Simulation summary

formula  space group  system  functional  density of states within about 0.2 eV of the Fermi level [states/eV per atom]  mean Fermi velocity [10⁵ m/s]  Drude plasma energy (mean over directions) [eV]  resistivity times mean free path, ρλ (mean over directions) [10⁻¹⁶ Ω m²]  energy relative to the unstrained cell [meV/atom]  uniaxial stress, positive in tension [GPa]
gamma-TiAl  P4/mmm  +2% uniaxial strain along [110], other dimensions held  LDA  0.900  3.736  4.923  8.588  3.617  3.636